[PET-MAD (a learned potential)] Σ19(331) grain boundary in Cu with B in hole 1 and H in hole 2: GB segregation energy E_seg per defect = -0.571 eV, GB energy = -0.402 J/m², excess volume Vex = 0.635 Å